Simulation summary

We ran r2SCAN meta-GGA on a F_i center in rhombohedral perovskite lanthanum aluminate (ground-state configuration along the migration path) (remark: rough, as the host's stress is far from linear; a rival form or path lies close; depends on the cell's size; not checked against measurements) and found that its relaxation volume (charge -1, Fermi level at the valence band top) is 13.9 Å³ and its relaxation volume (charge -1, Fermi level at the conduction band bottom) is 14.8 Å³. We ran HSE06 hybrid DFT on interstitial H in BN [F-43m] (in the lowest form on its migration path) (remark: not checked against measurements) and found that its relaxation volume (charge -1, Fermi level at the valence band top) is 4.6 Å³ and its relaxation volume (charge -1, Fermi level at the conduction band bottom) is 4.0 Å³. We ran r2SCAN meta-GGA on a W_i center in α-alumina [R-3c] (ground-state configuration in each charge state) (remark: not checked against measurements) and found that its relaxation volume (charge +2, Fermi level at the valence band top) is 21.8 Å³ and its relaxation volume (charge +2, Fermi level at the conduction band bottom) is 37.7 Å³. We ran r2SCAN meta-GGA on an O_Ge center in germanium (ground-state configuration in each charge state) and found that its relaxation volume (charge 0) is -12.6 Å³, its slope of the formation energy with tensile biaxial strain in the (001) plane (charge 0, minimum over orientations) is -7 meV/%, its slope of the formation energy with tensile biaxial strain in the (001) plane (charge 0, maximum over orientations) is 235 meV/%, its slope of the formation energy with tensile strain under uniaxial stress along [110] (charge 0, minimum over orientations) is -3 meV/% and its slope of the formation energy with tensile strain under uniaxial stress along [110] (charge 0, maximum over orientations) is 115 meV/%. When migration of the H interstitial in molybdenum mononitride [Pnma] (at the highest-energy saddle point for 3D diffusion, H coordinated by 1 N) is calculated with r2SCAN meta-GGA (remark: rough, from a coarse k-mesh), the relaxation volume is 4.5 Å³. We ran HSE06 hybrid DFT on an O_i-O_i pair in monoclinic gallium oxide (ground-state configuration in each charge state) (remark: not checked against measurements) and found that its relaxation volume (charge -2, Fermi level at the valence band top) is 14.9 Å³, its relaxation volume (charge -2, Fermi level at the conduction band bottom) is 0.1 Å³, its slope of the formation energy with tensile biaxial strain in the (001) plane (charge -2, Fermi level at the valence band top) is -158 meV/% and its slope of the formation energy with tensile strain under uniaxial stress along [100] (charge -2, Fermi level at the valence band top) is 4 meV/%. We ran r2SCAN meta-GGA on a F_C-P_Si pair in 4H-silicon carbide (ground-state configuration in each charge state) (remark: not checked against measurements) and found that its relaxation volume (charge 0) is 5.8 Å³, its slope of the formation energy with tensile biaxial strain in the (001) plane (charge 0) is 29 meV/%, its slope of the formation energy with tensile strain under uniaxial stress along [100] (charge 0, minimum over orientations) is -70 meV/% and its slope of the formation energy with tensile strain under uniaxial stress along [100] (charge 0, maximum over orientations) is 156 meV/%. When interstitial Co in wurtzite ZnO [P63mc] (in the lowest form on its migration path) is calculated with r2SCAN meta-GGA (remark: a rival form or path lies close; a doubtful electronic state; not checked against measurements), the relaxation volume (charge +2, Fermi level at the valence band top) is 13.8 Å³ and the relaxation volume (charge +2, Fermi level at the conduction band bottom) is 17.1 Å³.